First-principles data

crystal; symmetry; method; result
cubic GaW3; Pm-3n; DFT (r2SCAN); "mean Bader atomic volume of tungsten 16.2 Å3; mean Bader atomic volume of gallium 12.7 Å3"
η-Fe3NNb3; -; DFT (r2SCAN); "mean Bader atomic volume of niobium 14.5 Å3; mean Bader atomic volume of iron 13.4 Å3; mean Bader atomic volume of nitrogen 9.8 Å3"
orthorhombic CaTe4Y3; Cmmm; r²SCAN+rVV10; "mean Bader atomic volume of calcium 14.2 Å3; mean Bader atomic volume of yttrium 17.4 Å3; mean Bader atomic volume of tellurium 42.2 Å3"
hexagonal AlHfPt2; P63/mmc; DFT (r2SCAN); "mean Bader atomic volume of hafnium 12.9 Å3; mean Bader atomic volume of platinum 24.4 Å3; mean Bader atomic volume of aluminum 6.0 Å3"
orthorhombic CrP2Ru3; Pmc21; DFT (r2SCAN); "mean Bader atomic volume of chromium 10.2 Å3; mean Bader atomic volume of ruthenium 14.4 Å3; mean Bader atomic volume of phosphorus 12.9 Å3"
LiMgRhF6; P42nm; DFT (r2SCAN); "mean Bader atomic volume of lithium 2.9 Å3; mean Bader atomic volume of magnesium 4.5 Å3; mean Bader atomic volume of rhodium 11.9 Å3; mean Bader atomic volume of fluorine 13.2 Å3"
triclinic CoFeO7P2; P1; r²SCAN+U; "mean Bader atomic volume of cobalt 9.8 Å3; mean Bader atomic volume of iron 10.6 Å3; mean Bader atomic volume of phosphorus 2.7 Å3; mean Bader atomic volume of oxygen 13.6 Å3"
Li3Al(BO3)2; P-1; DFT (r2SCAN); "mean Bader atomic volume of lithium 3.0 Å3; mean Bader atomic volume of aluminum 3.5 Å3; mean Bader atomic volume of boron 1.5 Å3; mean Bader atomic volume of oxygen 16.4 Å3"
monoclinic BrF8Na2; C2/m; DFT (r2SCAN); "mean Bader atomic volume of sodium 8.4 Å3; mean Bader atomic volume of bromine 9.0 Å3; mean Bader atomic volume of fluorine 15.9 Å3"
tetragonal Al4Co5Mg; P4/mmm; DFT (r2SCAN); "mean Bader atomic volume of magnesium 5.0 Å3; mean Bader atomic volume of cobalt 18.3 Å3; mean Bader atomic volume of aluminum 5.1 Å3"
tetragonal As2MnO8Zr; I-4m2; r²SCAN+U; "mean Bader atomic volume of manganese 9.3 Å3; mean Bader atomic volume of zirconium 9.8 Å3; mean Bader atomic volume of arsenic 7.6 Å3; mean Bader atomic volume of oxygen 13.4 Å3"
hexagonal B2LuRu3; P6/mmm; DFT (r2SCAN); "mean Bader atomic volume of lutetium 13.7 Å3; mean Bader atomic volume of ruthenium 15.9 Å3; mean Bader atomic volume of boron 7.8 Å3"
cubic IrNiSnZn; F-43m; DFT (r2SCAN); "mean Bader atomic volume of nickel 12.3 Å3; mean Bader atomic volume of iridium 20.1 Å3; mean Bader atomic volume of zinc 11.0 Å3; mean Bader atomic volume of tin 14.9 Å3"
trigonal BaCd2P2; P-3m1; r²SCAN+rVV10; "mean Bader atomic volume of barium 26.6 Å3; mean Bader atomic volume of cadmium 21.2 Å3; mean Bader atomic volume of phosphorus 28.9 Å3"
orthorhombic Co2O4Rb; Pmmn; r²SCAN+U; "mean Bader atomic volume of rubidium 26.1 Å3; mean Bader atomic volume of cobalt 7.0 Å3; mean Bader atomic volume of oxygen 12.4 Å3"
hexagonal CuIn3Sc3Si2; P-62m; DFT (r2SCAN); "mean Bader atomic volume of scandium 12.3 Å3; mean Bader atomic volume of copper 16.9 Å3; mean Bader atomic volume of indium 22.4 Å3; mean Bader atomic volume of silicon 25.8 Å3"